Simulation summary

At the LDA level, Fe2 Pd9 Pt1 (P4/mmm) shows a calculated band gap of 0.0 eV.
At the LDA+SOC level, Au2 Ge2 Nd1 (I4/mmm) (on the lattice of NdAu2Si2) shows a calculated band gap of 0.0 eV.
At the r2SCAN level, RbLiH2 (P4/mmm) shows a calculated band gap of 2.4 eV.
According to PBE0, B3 Ga1 N2 Sb2 (P3m1) has a calculated band gap of 0.0 eV.